First-principles data

Q: What does r²SCAN+rVV10 give for Bi₃GaSe₆ [C2, #5]?
A: The net magnetization is 0.00 μB per atom.

Task: estimate the r²SCAN+rVV10 result for BiCu₃O₄ [P2₁/m, #11].
Answer: net magnetization 0.00 μB per atom

Q: What does r²SCAN+rVV10 give for SiAs₂S₅ [C2, #5]?
A: The net magnetization is 0.00 μB per atom.

Task: estimate the DFT (r2SCAN) result for TiSn3Sb5 [Pmmm].
Answer: net magnetization 0.00 μB per atom

Q: What does r²SCAN+rVV10 give for Zr(CO₃)₂ [P2₁/c, #14]?
A: The net magnetization is 0.00 μB per atom.

Task: estimate the DFT (r2SCAN) result for Ca3Y2Sb4 [Pna21].
Answer: net magnetization 0.00 μB per atom

Q: What does r²SCAN+rVV10 give for CsEuScF₇ [Cmcm, #63] (remark: the magnetic order is undecided)?
A: The net magnetization is 0.60 μB per atom.

Task: estimate the DFT (r2SCAN) result for Y₆Rh₅Cu [Cmmm, #65].
Answer: net magnetization 0.00 μB per atom

Q: What does DFT (r2SCAN) give for FeB-type TiB?
A: The net magnetization is 0.00 μB per atom.

Q: What does DFT (r2SCAN) give for Co₆RhPt [P-6m2, #187]?
A: The net magnetization is 1.56 μB per atom.

Q: What does r²SCAN+rVV10 give for LaCr₃As₃ [P6₃/mmc, #194] (remark: the magnetic order is undecided)?
A: The net magnetization is 0.41 μB per atom.

Task: estimate the r²SCAN+U result for BaNi₂HfO₆ [Pmm2, #25].
Answer: net magnetization 0.00 μB per atom